Simulation summary

| Compound | Case | Method | Remark | (-1/-2) charge transition level above the VBM of InP [eV] |
|---|---|---|---|---|
| P_In defect near the interface between Al2O3 and In-terminated InP(001) | 0.9 Å into the InP from interface 1, the upper cation-terminated (001) face of InP against Al2O3, at a site bonded to 3 O + 2 P | HISS | one site in one model; one charge is only metastable; a charge may be bound only by the small cell; the same calculation in HSE06 missed its lab check | 1.85 |